crystal, space group, method, result
C10H6N12O8, "P21/c, monoclinic", r2SCAN+rVV10, mean Bader charge (C) 0.89 e; mean Bader charge (H) 0.15 e; mean Bader charge (O) -0.51 e; mean Bader charge (N) -0.48 e
FeB2O4, P-1, r2SCAN+U, hole mass (at 38° from the normal to the bc plane) 9.4 m_e; hole mass (at 27° from the normal to the ab plane) 31 m_e
Ni8MnY3, "R3m, rhombohedral", r²SCAN, shear modulus 52.8 GPa; Young's modulus 140 GPa; Poisson ratio 0.33; density 7.63 g/cm³; hydrostatic bulk modulus 134 GPa; universal anisotropy index 0.16
NiIBr4, "C2/c, monoclinic", HSE06, computed band gap 0.0 eV
GaCsH4, "P42/nmc, tetragonal", r2SCAN with spin–orbit coupling, valence spin splitting 0.00 meV; valence spin splitting coefficient α 0.00 eV Å; conduction spin splitting 0.00 meV; conduction spin splitting coefficient α 0.00 eV Å
C12H13NO2, P21, r2SCAN+rVV10, electron density of states mass 3.4 m_e; effective density of conduction states at 300 K 1.6e+20 per cm³; distance to the next conduction band 0.13 eV; hole mass 7.7 m_e; hole density of states mass 5.4 m_e; effective density of valence states at 300 K 3.2e+20 per cm³
Bi2Th, "P4/nmm, tetragonal", r2SCAN+rVV10, formation energy -0.7 eV per atom
Na2YCO3F3, "Pbca, orthorhombic", r2SCAN shifted to the HSE06 gap, refractive index at long wavelengths 1.53; electronic permittivity 2.35; refractive index at 589 nm 1.54; birefringence at long wavelengths 0.079; birefringence at 589 nm 0.084; Abbe number 72
Al5Ni2TaTi2, "P4/mbm, tetragonal", r²SCAN, nearest neighbours (Ni–Al) 2.45 Å; nearest neighbours (Ti–Ni) 2.49 Å; nearest neighbours (Ta–Al) 2.74 Å
ZnPtPd6, "P4/mmm, tetragonal", r²SCAN, plasma frequency 4.98 eV; rms Fermi velocity 3.21 ×10⁵ m/s; resistivity times mean free path 8.09 ×10⁻¹⁶ Ω m²; lowest plasma frequency 4.95 eV; highest plasma frequency 4.99 eV; resistivity times mean free path along best axis 7.97 ×10⁻¹⁶ Ω m²
ScCuNd2S5, "Cmc21, orthorhombic", r²SCAN, mean Bader basin volume (Nd) 18.5 Å³; mean Bader basin volume (Cu) 12.7 Å³; mean Bader basin volume (Sc) 10.1 Å³; mean Bader basin volume (S) 24.8 Å³
Mo6VTi, "P4/mmm, tetragonal", r²SCAN, permittivity at 633 nm (ε1) -2.4; permittivity at 633 nm (ε2) 30